Calculated properties

* Ba3Pd3Al [Cmcm, no. 63]: r2SCAN meta-GGA resistivity times mean free path along worst axis 62.7 ×10⁻¹⁶ Ω m²
* Ba3Ta2O7 [I4/mmm]: r2SCAN meta-GGA resistivity times mean free path along worst axis 145 ×10⁻¹⁶ Ω m²
* CrMnP2 [P2_1/m, no. 11]: r2SCAN meta-GGA resistivity times mean free path along worst axis 37.1 ×10⁻¹⁶ Ω m²
* La4Mg3Ir2 [P2/m, no. 10]: r2SCAN meta-GGA resistivity times mean free path along worst axis 40.9 ×10⁻¹⁶ Ω m²
* Ag2GaAl2 [R-3m, no. 166]: r2SCAN meta-GGA resistivity times mean free path along worst axis 14.2 ×10⁻¹⁶ Ω m²
* EuNp(PO4)2 [P-1, no. 2]: r2SCAN+U resistivity times mean free path along worst axis 230 ×10⁻¹⁶ Ω m², spin polarisation of current 100 %
* Sr2Ga3Al [P-6m2]: r2SCAN meta-GGA resistivity times mean free path along worst axis 41.9 ×10⁻¹⁶ Ω m²
* Hf3Ru2Zn [P4/mmm, no. 123]: r2SCAN meta-GGA resistivity times mean free path along worst axis 58.8 ×10⁻¹⁶ Ω m²
* Ta3WMo2 [P4/mmm, no. 123]: r2SCAN meta-GGA resistivity times mean free path along worst axis 8.88 ×10⁻¹⁶ Ω m²
* LiBaCuAs2 [I-4m2, no. 119]: r2SCAN meta-GGA resistivity times mean free path along worst axis 120 ×10⁻¹⁶ Ω m²
* Ti5TaOs4 [P4/mmm, no. 123]: r2SCAN meta-GGA resistivity times mean free path along worst axis 31.2 ×10⁻¹⁶ Ω m²
* La2NiP2 [P6_3/mmc, no. 194]: r2SCAN meta-GGA resistivity times mean free path along worst axis 93.0 ×10⁻¹⁶ Ω m²
* Pt5Cu2 [C2/c]: r2SCAN meta-GGA resistivity times mean free path along worst axis 17.0 ×10⁻¹⁶ Ω m²
* ZrPt2Zn2 [I4/mmm]: r2SCAN meta-GGA resistivity times mean free path along worst axis 21.6 ×10⁻¹⁶ Ω m²
* CaIr [P63/mmc]: r2SCAN meta-GGA resistivity times mean free path along worst axis 100 ×10⁻¹⁶ Ω m²
* 1T-ZrTe2: r2SCAN+rVV10 resistivity times mean free path along worst axis 146 ×10⁻¹⁶ Ω m²